Computed values

With r²SCAN, we obtain for cubic TaCsO3 (remark: without LO-TO splitting) a highest optical phonon frequency at Γ of 431 cm-1.
With PET-OMat-S (machine-learned potential), we obtain for Au3AsTe4 [I-42m] (in the Cu3AsTe4 lattice) (remark: without LO-TO splitting) a highest optical phonon frequency at Γ of 208 cm-1.
Calculations on Ti2InC [R3m] with r²SCAN (remark: without LO-TO splitting) yield a highest optical phonon frequency at Γ of 633 cm-1.
With r²SCAN, we obtain for Ga3AsSb2 [Cmc21] (remark: without LO-TO splitting) a highest optical phonon frequency at Γ of 253 cm-1.
With PBEsol, we obtain for Zr4Ti4SiGe3 [I4mm] (remark: without LO-TO splitting) a highest optical phonon frequency at Γ of 348 cm-1.
Calculations on Au5Pt [C2/m] with r²SCAN (remark: without LO-TO splitting) yield a highest optical phonon frequency at Γ of 156 cm-1.
Calculations on Zn2Mg2S3Se [P3m1] (uniaxially strained by +2% along [11-20]) with r²SCAN (remark: without LO-TO splitting) yield a highest optical phonon frequency at Γ of 386 cm-1.
Calculations on Zn3HfCd2 [P4/mmm] with HSE06 (remark: without LO-TO splitting) yield a highest optical phonon frequency at Γ of 166 cm-1.
With r²SCAN, we obtain for Mg5CdS2Se2Te2 [P1] (on the lattice of Mg5ZnS2Se2Te2) (remark: without LO-TO splitting) a highest optical phonon frequency at Γ of 357 cm-1.
Calculations on ScRh2CuB [P4/mmm] with PET-OMat-S (machine-learned potential) (remark: without LO-TO splitting) yield a highest optical phonon frequency at Γ of 601 cm-1.
With HSE06, we obtain for black orthorhombic PbCsI3 (under biaxial strain of +1% in the (001) plane, other dimensions fixed) (remark: without LO-TO splitting) a highest optical phonon frequency at Γ of 113 cm-1.
Calculations on AgCaSrAs [F-43m] with PBEsol (remark: without LO-TO splitting) yield a highest optical phonon frequency at Γ of 158 cm-1.
Calculations on PdMo8 [I4/mmm] with MACE-MPA-0 (machine-learned potential) (remark: without LO-TO splitting) yield a highest optical phonon frequency at Γ of 228 cm-1.
Calculations on SnHg4Se2Te3 [R3m] with PET-OMAD-S (machine-learned potential) (remark: without LO-TO splitting) yield a highest optical phonon frequency at Γ of 139 cm-1.
Calculations on CuSr2O4 [I4/mmm] with MACE-MPA-0 (machine-learned potential) (remark: without LO-TO splitting) yield a highest optical phonon frequency at Γ of 448 cm-1.
With PBEsol, we obtain for Hg2Cd3Se5 [R3m] (remark: without LO-TO splitting) a highest optical phonon frequency at Γ of 188 cm-1.
Calculations on stannite Cu2CdSiTe4 [I-42m] (-1% uniaxial strain along [100]) with PET-MAD-S 1.6 (machine-learned potential) (remark: without LO-TO splitting) yield a highest optical phonon frequency at Γ of 345 cm-1.
With MACE-MPA-0 (machine-learned potential), we obtain for PdTe [R3m] (remark: without LO-TO splitting) a highest optical phonon frequency at Γ of 149 cm-1.
Calculations on NiSiO3 [R-3] with MACE-MPA-0 (machine-learned potential) (remark: without LO-TO splitting) yield a highest optical phonon frequency at Γ of 763 cm-1.
Calculations on Zn3Mg3S2Se4 [Cm] with PBEsol (remark: without LO-TO splitting) yield a highest optical phonon frequency at Γ of 345 cm-1.
With r²SCAN, we obtain for Rh5Mg [R32] (+1.2% isotropic strain within the (0001) plane) (remark: without LO-TO splitting) a highest optical phonon frequency at Γ of 329 cm-1.
With PBEsol, we obtain for AlYSc2N4 [P3m1] (remark: without LO-TO splitting) a highest optical phonon frequency at Γ of 664 cm-1.
With SevenNet-0 (machine-learned potential), we obtain for WSc6O12 [R-3] (remark: without LO-TO splitting) a highest optical phonon frequency at Γ of 780 cm-1.
Calculations on TiIrBi [F-43m] with vdW-DF3-opt2 (remark: without LO-TO splitting) yield a highest optical phonon frequency at Γ of 198 cm-1.
With PBEsol, we obtain for Ru2Al2Ge [P-3m1] (on the lattice of Co2Al2Ge) (remark: without LO-TO splitting) a highest optical phonon frequency at Γ of 464 cm-1.
With PBEsol, we obtain for SnGe5 [P3m1] (at 6 GPa) (remark: without LO-TO splitting) a highest optical phonon frequency at Γ of 299 cm-1.
Calculations on B2S2O9 [C2] with HSE06+D3(BJ) (remark: without LO-TO splitting) yield a highest optical phonon frequency at Γ of 1483 cm-1.
With r²SCAN, we obtain for Ba6MgZnO8 [R32] (remark: without LO-TO splitting) a highest optical phonon frequency at Γ of 649 cm-1.
With PET-OMat-S (machine-learned potential), we obtain for PdTiSi [P63mc] (remark: without LO-TO splitting) a highest optical phonon frequency at Γ of 331 cm-1.
Calculations on AgPt [P4/nmm] with HSE12 (remark: without LO-TO splitting) yield a highest optical phonon frequency at Γ of 180 cm-1.
With PET-OMAD-S (machine-learned potential), we obtain for RbScTe2 [P63/mmc] (remark: without LO-TO splitting) a highest optical phonon frequency at Γ of 240 cm-1.
With PET-MAD-S 1.6 (machine-learned potential), we obtain for InZn2AgO4 [I-42m] (remark: without LO-TO splitting) a highest optical phonon frequency at Γ of 578 cm-1.